DFT results

Task: estimate the r2SCAN+rVV10 result for Br2F6Ru (P-1, No. 2).
Answer: volume per atom 16.4 Å^3/atom